First-principles data

We ran r2SCAN on the (110) surface of SrLa4Ag5 [P4/mmm] (10.7 Å film) and found that its mean nearest-neighbor separation is 3.133 Å, its slab thickness between the outermost nuclei is 8.461 Å and its smallest interatomic separation is 3.086 Å.

We ran r2SCAN on a hexagonal WRh5(10-10) slab [P-62m] (thickness t = 8.1 Å) and found that its mean nearest-neighbor separation is 2.616 Å, its slab thickness between the outermost nuclei is 6.699 Å and its smallest interatomic separation is 2.589 Å.